Computed values

formula; space group; case; functional; remark; result
monoclinic HfO2; P21/c; Zr on Hf's site next to interstitial O, charge +1, spin 1/2, about C1 symmetry, nucleus: Hf with 8 O at 2.04 to 2.78 Å, 2.78 Å from the atom with the most spin; HSE06; this charge is never the stable one; "local spin population from Voronoi analysis -0.003 electrons; PAW-sphere p spin population of the atom 0.001 electrons; atomic d spin population ρd (PAW sphere) -0.005 electrons"
4H-SiC; -; complex of antisite carbon on the silicon sublattice and a substitutional vanadium impurity at the silicon site, 4H polytype, charge 0, spin 1/2, on the quasi-cubic site of Si and the quasi-cubic site of Si, about C1 symmetry, nucleus: Si with 4 C at 1.87 to 1.89 Å, 3.06 Å from the atom with the most spin; HSE06; -; "local spin population from Voronoi analysis 0.010 electrons; atomic s spin population ρs (PAW sphere) 0.004 electrons; PAW-sphere p spin population of the atom 0.005 electrons"